Calculated properties

trigonal Zn<sub>3</sub>Se<sub>2</sub>Te (P3m1, no. 156), Bi at the Se position (BiSe) (site 1 of 4), on 1 of 16 sublattice sites; r2SCAN+D4 (remark: doubtful: the moment doesn't fit the electron count, so bands are partly filled on this k-mesh); total spin moment m<sub>s</sub> of the cell: 0.797 μ_B; highest spin moment of any atom: 0.211 μ_B